[HSE] YAuO2 (R-3m) (remark: doubtful: two programs disagree under PBEsol): refractive index n (λ = 193 nm) = 1.634
[HSE] Pb3CdS2Se2 (R3m): calculated VBM–CBM gap = 0.9 eV
[r²SCAN] NaLiAg2HfS4 (P-42m), +2% biaxial strain in the (001) plane, other dimensions held: static εr = 7
[GGA-PBEsol] Rb2PdF2Br2 (Pmm2): mean atomic volume = 27 Å3/atom
[PBEsol0] ZrTi2SiO8 (Cmmm): calculated Eg (direct) = 4.218 eV
[rev-vdW-DF2] AlWN3 (P21/m) (remark: doubtful): direction-averaged hole mass mh (harmonic mean) = 1.104 m₀
[LDA] Pb5SSe4 (I4/mmm) (remark: doubtful: the gap is so narrow that the bands may be inverted): electron effective mass m* = 0.11 m₀
[TASK] Na2CaSnSTe3 (Cm), +3% biaxial strain in (100), no Poisson relaxation: calculated Eg (direct) = 2.016 eV
[PET-OMat-S (machine-learned potential)] Y2FeZnC (P4/mmm), +2.4% uniaxial strain along [110]: mean atomic volume = 18 Å3/atom
[HSE] La2AlSi2 (Immm), at the lattice parameters of Y2AlSi2: DOS within ~0.2 eV of EF = 0.650 states/eV per atom
[LDA] CaInCl3 (Cmcm), at the lattice parameters of CaInBr3: calculated VBM–CBM gap = 3.2 eV
[r²SCAN] CaMg2P2 (P-3m1): ΔEf = -1.1 eV per atom
[HSE] ScGa2AlSb4 (C2/m): mean atomic volume = 24 Å3/atom
[SG4] CdSb2 (I4122), (110) biaxial strain, ε = +1.5%: DOS within ~0.2 eV of EF = 0.135 states/eV per atom, E_strain = 3.061 meV per atom, direction-averaged in-plane stress σip (positive for tension) = 1.111 GPa
[r²SCAN] BaSrCa2O8 (C2/m): mean atomic volume = 14 Å3/atom
[GGA-PBEsol] LaGeTaO6 (P-31c): bulk modulus B = 150 GPa